Simulation summary

Crystal, Space group, Functional, Cell volume per atom [Å3/atom]
NbSSe, #156, PBE+D3(BJ), 20.0